r²SCAN+rVV10 predicts that a homoepitaxial Al adatom on Al(110) has a nearest Al neighbor distance at the minimum-energy binding site of 2.71 angstrom, an adatom z coordinate at its ground-state site, with the clean surface's topmost atom at z = 0 of 1.40 angstrom, a Bader charge at the most stable site of 0.00 e and an adatom local spin magnetic moment, magnitude, by Hirshfeld analysis at the energetically most favourable site of 0.00 μ_B.